DFT results

Crystal & System & Theory & Remark & Result \\
\hline
gaseous PCl2(SH) & name: dichloro(sulfanyl)phosphine & ωB97M-V without VV10//ωB97X-D3(BJ) & - & permanent electric dipole moment 1.57 D \\
gaseous AlMe2(SH) & - & PBE0-D3(BJ) & - & permanent electric dipole moment 1.69 D; E$_{HOMO}$ -7.48 eV; calculated ε$_{LUMO}$ − ε$_{HOMO}$ 6.91 eV; E$_{ZPVE}$ 211.3 kJ/mol; standard molar entropy at 298 K 364 J/(mol K); wavenumber of the strongest IR-active mode in the harmonic approximation 748 cm⁻¹ \\
gaseous CoCp(CO)(N2) & - & PBE0-D3(BJ) & a ground state's spin is unsure & permanent electric dipole moment 2.03 D; E$_{HOMO}$ -5.75 eV; calculated ε$_{LUMO}$ − ε$_{HOMO}$ 4.83 eV; E$_{ZPVE}$ 268.3 kJ/mol; standard molar entropy at 298 K 397 J/(mol K); wavenumber of the strongest IR-active mode in the harmonic approximation 2102 cm⁻¹ \\
gaseous Pt(CH2CHCH2)Cl & - & ωB97X-D3(BJ) & - & magnitude of the dipole moment 5.45 D \\